DFT (r2SCAN) gives V3MnGa2C2 [P-6m2] an average DOS within approximately ±0.4 eV of the Fermi level of 0.453 states/eV per atom, a spin polarisation near the Fermi level of -19.12 %, a maximum site-projected spin moment of 2.877 μ_B and an energy relative to the P3m1 ordering of -0.306 meV/atom.